Calculated properties

Migration of the Ti$_{\mathrm{B}}$–V$_{\mathrm{B}}$ pair in BN (F-43m, #216) (path: the lowest for long-range travel, charge -2) was studied in r²SCAN (remark: not checked against measurements), where its migration barrier at a hydrostatic volumetric strain of -1.5% equals 4.970 eV, its migration barrier at a hydrostatic volumetric strain of +1.5% equals 4.891 eV, its lowest migration barrier over all orientations under -2% biaxial strain in the (001) plane equals 4.941 eV, its lowest migration barrier over all orientations under +2% biaxial strain in the (001) plane equals 4.734 eV, its E$_m$ under [110] uniaxial stress at -1% strain (most favourable orientation) equals 4.950 eV and its E$_m$ under [110] uniaxial stress at +1% strain (most favourable orientation) equals 4.835 eV.

Migration of the Hf$_{\mathrm{Ga}}$–V$_{\mathrm{Ga}}$ pair in zinc blende GaP (F-43m, #216) (path: the lowest for long-range travel, charge -2) was studied in r²SCAN (remark: a rival form or path lies close; not checked against measurements), where its migration barrier at a hydrostatic volumetric strain of -1.5% equals 2.174 eV, its migration barrier at a hydrostatic volumetric strain of +1.5% equals 2.071 eV, its lowest migration barrier over all orientations under -2% biaxial strain in the (001) plane equals 2.184 eV, its lowest migration barrier over all orientations under +2% biaxial strain in the (001) plane equals 1.975 eV, its E$_m$ under [110] uniaxial stress at -1% strain (most favourable orientation) equals 2.134 eV and its E$_m$ under [110] uniaxial stress at +1% strain (most favourable orientation) equals 2.081 eV.